First-principles data

RbTl₂CrBr₆ (space group R3̄) by r²SCAN+U+rVV10 -> effective density of states in the valence band at room temperature 2.3e+19 cm^-3, ΔE to next VB (same spin) 0.31 eV, energy offset to the valence-band maximum of the other spin channel 0.20 eV
Tl₃HgNp₃S₈ (space group P1̄) by r²SCAN+rVV10 -> effective density of states in the valence band at room temperature 1e+20 cm^-3, ΔE to next VB (same spin) 0.19 eV, energy offset to the valence-band maximum of the other spin channel 0.94 eV
Cs₂KGdF₆ (space group I4/m) by r2SCAN -> effective density of states in the valence band at room temperature 3.1e+21 cm^-3, ΔE to next VB (same spin) 0.00 eV, energy offset to the valence-band maximum of the other spin channel 0.86 eV
Li₂PbPuBr₈ (space group P1̄) by r²SCAN+rVV10 -> effective density of states in the valence band at room temperature 7.1e+19 cm^-3, ΔE to next VB (same spin) 0.10 eV, energy offset to the valence-band maximum of the other spin channel 0.02 eV
Ba₃SrY₈Cu₄O₂₀ (space group Pm) by r2SCAN -> effective density of states in the valence band at room temperature 3.5e+20 cm^-3, ΔE to next VB (same spin) 0.01 eV, energy offset to the valence-band maximum of the other spin channel 0.01 eV
K2EuIO6 (space group Fm-3m) by r2SCAN -> effective density of states in the valence band at room temperature 2e+20 cm^-3, ΔE to next VB (same spin) 0.00 eV, energy offset to the valence-band maximum of the other spin channel 0.13 eV
V3(PO4)4 (space group P21/c) by r²SCAN+U -> effective density of states in the valence band at room temperature 5e+20 cm^-3, ΔE to next VB (same spin) 0.00 eV, energy offset to the valence-band maximum of the other spin channel 1.18 eV
BaCoNpO5 (space group C2/c) by r²SCAN+U -> effective density of states in the valence band at room temperature 4.4e+19 cm^-3, ΔE to next VB (same spin) 0.24 eV, energy offset to the valence-band maximum of the other spin channel 0.24 eV
UHSeI (space group R3m) by r²SCAN+rVV10 -> effective density of states in the valence band at room temperature 6.5e+20 cm^-3, ΔE to next VB (same spin) 0.00 eV, energy offset to the valence-band maximum of the other spin channel 1.04 eV
Rb₂F₁₃ (space group P1̄) by r2SCAN -> effective density of states in the valence band at room temperature 7.6e+20 cm^-3, ΔE to next VB (same spin) 0.00 eV, energy offset to the valence-band maximum of the other spin channel 0.06 eV
Na₂TlGdI₆ (space group C2) by r²SCAN+rVV10 -> effective density of states in the valence band at room temperature 4.7e+19 cm^-3, ΔE to next VB (same spin) 0.23 eV, energy offset to the valence-band maximum of the other spin channel 0.03 eV
Na2MgPuCl8 (space group P2/m) by r²SCAN+rVV10 -> effective density of states in the valence band at room temperature 8.5e+20 cm^-3, ΔE to next VB (same spin) 0.07 eV, energy offset to the valence-band maximum of the other spin channel 0.04 eV